| crystal | symmetry | case | method | result |
|---|---|---|---|---|
| HfZr2PtTe8 | P2/m | - | r2SCAN+D3(BJ) | D(E) averaged from about 0.4 eV below to about 0.4 eV above E$_{F}$ 0.279 states/eV per atom |
| Al$_{2}$C$_{2}$CrZr$_{3}$ | P$\bar{3}$m1, no. 164 | at the lattice parameters of Zr$_{3}$NbAl$_{2}$C$_{2}$ | GGA-PBEsol | D(E) averaged from about 0.4 eV below to about 0.4 eV above E$_{F}$ 0.579 states/eV per atom; spin polarisation near the Fermi level 4.20 %; largest local magnetic moment (spin contribution) 0.197 Bohr magnetons |
| Ta2WFe | P4/mmm | spins alternating (100) planes | GGA-PBEsol | D(E) averaged from about 0.4 eV below to about 0.4 eV above E$_{F}$ 0.788 states/eV per atom; largest local magnetic moment (spin contribution) 0.583 Bohr magnetons; energy relative to the ferromagnetically initialized state 29.58 meV per Fe atom |
| Zr10CrW | P-1 | +1.6% biaxial strain in the (001) plane, other dimensions held | r2SCAN meta-GGA | D(E) averaged from about 0.4 eV below to about 0.4 eV above E$_{F}$ 1.299 states/eV per atom; strain energy 7.985 meV per atom; average in-plane stress (tensile positive) 3.472 GPa |